PBEsol at r2SCAN's lattice predicts that a defect pair of a boron substitutional on gallium and a fluorine substitutional on nitrogen in GaN (charge +2, Cs symmetry, local vibrational mode: the highest of 9) has a harmonic wavenumber of 940 1/cm.
hybrid DFT (HSE06) predicts that a beryllium substitutional on boron in monoclinic Al7BN8 [Cm] (atomically ordered alloy) has a nearest-neighbor Be-N distance (charge state 0) of 1.69 angstrom, a magnitude of the Be displacement from its lattice site for defect charge 0 of 0.44 angstrom, a nearest-neighbor Be-N distance (charge state -1) of 1.78 angstrom and a magnitude of the Be displacement from its lattice site for defect charge -1 of 0.01 angstrom.
HSE06 ΔSCF on r2SCAN+rVV10 geometries gives an O atom (in C4H13N2OZr; bonded to H and Zr; accepting an H bond from O) of the adsorbed product of the step O-Zr(NMe2)3* + H2O → O-Zr(NMe2)2(OH)* + HNMe2 (earlier: Zr(NMe2)4 binds at O-H and loses NMe2 as HNMe2) on α-cristobalite SiO2(101) surface with 4.9 single silanol groups per nm² (at a coverage of 0.61/nm²) (remark: not checked against measurements; the product may have lower forms) an oxygen 1s core-electron binding energy shift (ΔCEBE) from O bonded to 2 H in gaseous H2O of -2.53 eV.
DFT (r2SCAN) gives an In atom (bonded to 6 O at 2.11 to 2.28 Å) in amorphous In-Ga mixed oxide with a molar In-to-Ga ratio of 1:1 (quenched, defect-free, sample ID 1) (remark: such values missed their lab check, which had only other elements; a learned potential made the glass) an indium-115 quadrupolar coupling C_Q of 156 MHz and a η_Q of 0.81.
PBEsol on HSE06 geometries predicts that a defect pair of zinc on a lattice site and a carbon interstitial in Si (charge -1, spin 1/2, about C2v symmetry, nucleus: Si with 4 Si at 2.37 to 2.46 Å, 3.84 Å from the atom with the most spin, mean of 2 alike) (remark: a lower, rearranged state exists) has a Voronoi spin population of the atom of 0.004 electrons.
r2SCAN+rVV10 gives a free-standing (110) film of 8 cation layers cut from polar orthorhombic (Pca21) Hf0.5Zr0.5O2 (polar axis c, Hf and Zr in alternate planes, with 4 H2O taken up on each face per 37 Å² cell) (remark: the same calculation in HSE06 missed its lab check; some molecules are loosely bound and turn easily; sensitive to the arrangement of H; the k-mesh can miss a band edge) an average bulk-referenced IP of the two surfaces of 6.79 eV.
DD-RSH-CAM predicts that Mn on Zn's site in ZnInGaO4 [R3m] (remark: this method missed its lab check) has a most positive stable charge state of 3 e and a lowest thermodynamically stable charge state of 0.00 e.
r2SCAN + T-matrix and Boltzmann transport predicts that a gallium substitutional on zirconium in baddeleyite (ZrO2) (q = -1, n_def = 1 × 10²⁰ cm⁻³, no scattering by free carriers) (remark: this method missed its lab check on dopants that give free carriers; the host's anharmonic force constants fit less well than usual) has an average defect scattering rate of 1.5 THz phonons from mass contrast alone of 0.028 ns⁻¹, an average defect scattering rate of 2 THz phonons from mass contrast alone of 0.091 ns⁻¹, an average defect scattering rate of 3 THz phonons from mass contrast alone of 0.63 ns⁻¹, an average defect scattering rate of 4 THz phonons from mass contrast alone of 2.3 ns⁻¹, an average defect scattering rate of 6 THz phonons from mass contrast alone of 7.7 ns⁻¹ and an average defect scattering rate of 8 THz phonons from mass contrast alone of 8.5 ns⁻¹.
ωB97M-V/SMD//B3LYP-D4 predicts that the aqueous cleavage of the Al-O bond of Al(OH)2(H2O)-OAl(OH)2(H2O) (a cluster model of Al2O3) by H2SO4 (3 further explicit waters, etchant at 1 mol/L, its parts already together, a path on which the metal first binds the new group) (remark: this method missed its lab check; the change with temperature is unreliable; the metal has fewer neighbors than in many solids, so may react far more easily than its film; the metal may hold too few waters; ωB97M-V's barriers on metals are below measured ones; forms with a further bridge, which can be much lower, were left out) has a largest free energy barrier at 80 °C measured from the reactants or any preceding minimum of 71.0 kJ mol⁻¹, a log10 of the reaction rate per bond in 1/s from the Eyring equation at 80 °C with the preassociated etchant complex at 1 M of 2.4, a largest free energy barrier at 160 °C measured from the reactants or any preceding minimum of 74.1 kJ mol⁻¹ and a log10 of the reaction rate per bond in 1/s from the Eyring equation at 160 °C with the preassociated etchant complex at 1 M of 4.0.
hybrid DFT (HSE06) gives N-vacancy defect near the interface between Si2N2O and Si(001) (a-Si2N2O, 3.2 Å from interface 2, 3-Si-bonded site, E_F at Si VBM, chemical potential from the N2 molecule) (remark: one site in one model; not checked against measurements) an E^f (q = +1) of 2.75 eV, an E^f (q = 0) of 4.04 eV and an E^f (q = -1) of 4.92 eV.
r2SCAN+rVV10+SOC gives a vacancy of Mo in free-standing monolayer MoS2 (2H) under 4% biaxial tension (remark: such values missed their lab check) a (+1/0) donor level above the valence band of -0.39 eV, a (+1/0) donor level below the conduction band of 1.27 eV, a Fermi-level position of the +1/0 charge-state transition, with the vacuum level as zero of -6.29 eV, a (0/−1) acceptor level above the valence band of 0.54 eV, a (0/−1) acceptor level below the conduction band of 0.33 eV and a Fermi-level position of the 0/-1 charge-state transition, with the vacuum level as zero of -5.35 eV.
HSE06-D3(BJ) on r2SCAN+rVV10 geometries gives one H atom on free-standing monolayer h-BN with a four-atom hole (one N and its three neighbours) whose 6 rim atoms are replaced by O (saddle-point configuration for penetration) a total magnetization of 1 μ_B and a computed HOMO–LUMO gap at the Γ point in a periodic sheet of 68 atoms of 5.06 eV.